{"compound": "Cs4I3Br", "space_group": "Im-3m", "method": "AM05", "bulk modulus [GPa]": 12}
{"compound": "LaBiAl2O6", "space_group": "I-42m", "system": "(100) surface, 5.4 Å film", "method": "GGA-PBE", "electron affinity [eV]": 1.73}
{"compound": "InAlN2", "space_group": "P3m1", "system": "neutral aluminum-on-indium antisite (Al_In), 36-atom cell, from the pure elements", "method": "r2SCAN+D3(BJ)", "remark": "doubtful: it includes the strain energy of another functional's geometry", "formation energy E_f [eV]": -3.31}
{"compound": "RuNiCu2Al4", "space_group": "Cmmm", "method": "r²SCAN", "density of states within about 0.4 eV of the Fermi energy [states/eV per atom]": 0.364}
{"compound": "HfTi4Se10", "space_group": "P-3m1", "system": "neutral vacant titanium site (Va_Ti) (site 1 of 2), 45-atom cell", "method": "PBE+D3(BJ)", "avg. 1NN radial relaxation around the defect (+ outward, − inward) [angstrom]": -0.111, "maximum change in position of a host atom [angstrom]": 0.147}
{"compound": "ditantalum pentoxide (Ta2O5)", "space_group": "Pmmn", "system": "(010) face, 6.5 Å film", "method": "GGA-PBEsol", "electron affinity [eV]": 3.78, "measured": "Ta2O5 (phase not stated): electron affinity 3.3 eV"}
{"compound": "WMoS2Te2", "space_group": "P3m1", "method": "rev-vdW-DF2", "calculated largest gap near EF [eV]": 0.491, "calculated occupied-unoccupied gap [eV]": 0.491}
{"compound": "GaAlAsSb", "space_group": "P3m1", "method": "GGA-PBE", "harmonic mean of the directional hole effective masses [m_0]": 0.155}
{"compound": "potassium trifluoroferrate(II) (KFeF3)", "space_group": "I4/mcm", "system": "neutral vacant potassium site (Va_K), 30-atom cell, from the pure elements", "method": "r²SCAN", "remark": "doubtful: it includes the strain energy of another functional's geometry", "formation energy E_f [eV]": 1.30}
{"compound": "CdZn3S4", "space_group": "P3m1", "system": "(11-20) surface, 3.9 Å film", "method": "PBE+D3(BJ)", "electron affinity [eV]": 2.99}
{"compound": "MgZnO2", "space_group": "Cmmm", "system": "(010) surface, 7.7 Å film", "method": "GGA-PBE", "work function [eV]": 5.16}
{"compound": "BaSrBi6", "space_group": "P4/mmm", "system": "Ca substituting for Ba, 1 in 4", "method": "GGA-PBEsol", "energy of substitution [eV]": 0.30}
{"compound": "LiAlSi", "space_group": "P4/nmm", "system": "neutral lithium-on-silicon antisite (Li_Si), 24-atom cell, from the pure elements", "method": "r²SCAN", "formation energy E_f [eV]": 0.99}
{"compound": "PbSi4C5", "space_group": "I-4", "system": "neutral Si vacancy, 30-atom cell", "method": "GGA-PBE", "M_tot per cell [μB]": 2, "largest local spin magnetic moment μ_spin [μB]": 0.219}
{"compound": "iron platinum (FePt)", "system": "(110) surface slab, about 11 Å thick ({100} on the underlying cubic axes)", "method": "GGA-PBEsol", "net magnetic moment μ [μB/atom]": 1.64}
{"compound": "Sn2Pb3Se4Te", "space_group": "I4mm", "system": "neutral vacant lead site (Va_Pb) (next to 5 Se and 1 Te), 30-atom cell", "method": "DFT-LDA", "avg. 1NN radial relaxation around the defect (+ outward, − inward) [angstrom]": 0.022, "maximum change in position of a host atom [angstrom]": 0.259}
{"compound": "Ti3Cr2N5 (100)", "space_group": "C2/m", "system": "16.7 Å film", "method": "GGA-PBEsol", "mean NN distance [angstrom]": 1.979, "vertical distance between the film's topmost and bottommost nuclei [angstrom]": 15.67, "shortest interatomic contact [angstrom]": 1.768}
{"compound": "T2-MgAl2C2 (10-11)", "system": "7.9 Å film", "method": "r²SCAN", "mean NN distance [angstrom]": 2.071, "vertical distance between the film's topmost and bottommost nuclei [angstrom]": 6.507, "shortest interatomic contact [angstrom]": 1.957}
{"compound": "Bi2NbVO8 (100)", "space_group": "I-4m2", "system": "3.7 Å film", "method": "GGA-PBEsol", "E_surf [J m-2]": 0.37}
{"compound": "In3GaN4", "space_group": "P-43m", "method": "r²SCAN", "modulus of rigidity (Hill average) [GPa]": 65.40, "Young's modulus (Voigt–Reuss–Hill average) [GPa]": 171.6, "formation energy referenced to the F-43m phases of InN and GaN [meV per atom]": 33.26, "Poisson's ratio νH in the Hill approximation": 0.312, "Vickers hardness HV from an empirical formula [GPa]": 9.875, "aggregate compressional wave velocity VP [km s⁻¹]": 5.947}
{"compound": "FeCoP2S6", "space_group": "C2", "system": "two-dimensional (2D) nanosheet, 1 layer", "method": "rev-vdW-DF2", "remark": "doubtful: the gap is so narrow that the bands may be crossed or inverted", "calculated VBM–CBM gap [eV]": 0.10}
{"compound": "diarsenic triselenide (As2Se3)", "system": "two-dimensional (2D) nanosheet", "method": "DFT-LDA", "harmonic mean of the directional hole effective masses [m_0]": 0.395}
{"compound": "KNaLi2Se2", "space_group": "P4mm", "system": "substitutional phosphorus on the selenium site (P_Se) (site 1 of 2), under +1% of biaxial strain in the (001) plane, 25% P", "method": "WC", "M_tot per cell [μB]": 1, "largest local spin magnetic moment μ_spin [μB]": 0.512}
{"compound": "Y3NbO7", "space_group": "Cmcm", "method": "SevenNet-0 (machine-learned potential)", "bulk modulus [GPa]": 133}